Calculated properties

compound & symmetry & observed & functional & result \\
\hline
Ta3Co & I-42m, No. 121 & - & PBE & formation energy -0.12 eV/atom \\
BeCl2 & I2_13, No. 199 & BeCl2 (phase not stated): formation enthalpy = -496 kJ/mol, or -1.714 eV/atom (298 K) & r²SCAN0 & formation energy -1.66 eV/atom \\
LiPbF3 & R3c & - & r²SCAN+rVV10 & net magnetization 0.00 μB per atom \\
beta-KFeSiO4 & - & - & r²SCAN+U & theoretical density 2.89 g cm⁻³; energy above the convex hull of competing phases -11 meV per atom \\